Computed values

Calculations on Lu incorporated on the Hf sublattice (Lu_Hf) in hafnium triselenide (P21/m) (substituted fraction x = 1/8) with r2SCAN+D3(BJ)+SOC (remark: doubtful: it includes the strain energy of another functional's geometry) yield a substitution energy of 0.01 eV.
Calculations on PbSnSe2 (1 0 0) (P4/nmm) (6.5 Å thick) with HSE06 yield a theoretical smallest direct gap of 1.099 eV.
With HSE06, we obtain for HfZrTi2As2 (1 0 0) (I4mm) (3.7 Å thick) (remark: doubtful: it includes the strain energy of another functional's geometry) a surface energy of 2.11 J/m2.
With r2SCAN, we obtain for Br incorporated on the Se sublattice (Br_Se) in MgZnSeTe (R3m) (substituted fraction x = 1/16) a lattice constant a of 4.280 Å, a lattice constant c of 21.06 Å, a mean distance from the doped site to its 4 nearest neighbours of 2.814 Å and a change in volume per atom of 0.788 %.
With PET-OMat-S (machine-learned potential), we obtain for Ti6Co5Ir (Immm) a volume of 13.7 Å³/atom.
Calculations on NiBiSe (P213) with optB86b-vdW yield a density of states within about 0.4 eV of the Fermi level of 0.502 states/eV per atom.
Calculations on FeCo2Al3 (1 1 0) (P4/mmm) (6.0 Å thick) with PBEsol yield a mean distance to the nearest neighbour of 2.392 Å, a distance between the film's outermost nuclei of 4.270 Å and a shortest distance between two atoms of 2.333 Å.
Calculations on YInSnBr6 (11-20) (P312) (14.8 Å thick) with HSE06 yield a theoretical band gap of 3.51 eV.
Calculations on Ti3Au4Al (1 0 0) (I4/mmm) (4.4 Å thick) with r2SCAN (remark: doubtful: it includes the strain energy of another functional's geometry) yield a surface energy of 1.41 J/m2.
Calculations on SrCoRuGe2 (1 0 0) (I-4m2) (6.2 Å thick) with PBEsol yield a theoretical band gap of 0.00 eV.
Calculations on WPt2Ni (1 0 0) (I4/mmm) (7.6 Å thick) with PBEsol yield a surface energy of 2.80 J/m2.
With PBEsol, we obtain for a (001) surface slab of VFe2Pt2 (t_film ≈ 8 Å, surface ∥ parent {110}_tet) (remark: doubtful) a density of states within about 0.2 eV of the Fermi level of 1.079 states/eV per atom, a spin polarisation near the Fermi level of -34.87 % and a largest spin moment on one atom of 2.766 μB.
With r2SCAN, we obtain for CsHgInCl6 (P312) an energy of formation of -1.42 eV/atom.
Calculations on Sn incorporated on the Co sublattice (Sn_Co) in L21 FeCo2Ge (substituted fraction x = 1/16) with r2SCAN yield a substitution energy of 4.28 eV.
Calculations on Au incorporated on the Mg sublattice (Au_Mg) (site 1 of 3) in Mg3ZnO4 (Cm) (substituted fraction x = 1/12) with HSE06 (remark: doubtful: it includes the strain energy of another functional's geometry) yield a substitution energy of 7.81 eV.
Calculations on Cu incorporated on the vanadium sublattice (Cu_V) in scheelite-type scandium orthovanadate (I41/a) (substituted fraction x = 1/10) with r2SCAN (remark: doubtful: the run may have ended in a false, metastable or unconverged electronic or spin state) yield a net spin moment of the cell of 2 μB and a largest spin moment on one atom of 0.574 μB.
Calculations on HfSn3S5Se3 (Pm) with HSE06+D3 yield a mean spacing of the layers of 6.223 Å.
Calculations on Ga substituting for Al (4-fold site) in Ba5InAl5 (P-6m2) (1 in 15) with HSE03 (remark: doubtful: the cells may differ in a second way, such as a distortion that only some of them made, so their differences needn't come from the stated change) yield a density of states within about 0.4 eV of the Fermi level of 0.546 states/eV per atom.
With EAM (force field), we obtain for ZrTi4Fe5 (P4/mmm) a volume of 14.4 Å³/atom.
With HSE06, we obtain for a (11-20) surface slab of SrAgCu (t ≈ 11 Å, outermost Ag atoms replaced with Au) a work function of 3.03 eV.
Calculations on SrMnPdAs2 (I-4m2) with r2SCAN (remark: without LO-TO splitting) yield a top optical phonon of 216 cm-1.
With PBEsol, we obtain for Sc4PtIn3 (1 1 0) (P4/mmm) (4.6 Å thick) (remark: doubtful) a density of states within about 0.2 eV of the Fermi level of 0.884 states/eV per atom.
With SCAN+rVV10, we obtain for Cd5ZnSe6 (P1) a theoretical widest gap near the Fermi level of 0.980 eV and a theoretical gap between filled and empty levels of 0.980 eV.
With r2SCAN, we obtain for Hf2W10Mo9C21 (P31m) (close pair) a density of states within about 0.4 eV of the Fermi level of 0.289 states/eV per atom.